Cu2ZrTe3 in C2/m / r2SCAN+rVV10 / states at Fermi level with spin-orbit coupling 0.03 per eV per atom
delafossite CoPtO2 / r2SCAN+U / states at Fermi level with spin-orbit coupling 0.10 per eV per atom
Pa2Ni3ZnGe4 in P-4m2 / r²SCAN / states at Fermi level with spin-orbit coupling 0.45 per eV per atom
TaSe3 in P2_1/m / r2SCAN+rVV10 / states at Fermi level with spin-orbit coupling 0.16 per eV per atom
CuGaTe2 in R3m / r2SCAN+rVV10 / states at Fermi level with spin-orbit coupling 0.15 per eV per atom
AgCuCdSnSe4 in I-4 / r2SCAN+rVV10 / states at Fermi level with spin-orbit coupling 0.00 per eV per atom
Sr2CoReO6 in R-3 / r2SCAN+U / states at Fermi level with spin-orbit coupling 0.15 per eV per atom
Sb8S9 in R-3m / r2SCAN+rVV10 / states at Fermi level with spin-orbit coupling 0.04 per eV per atom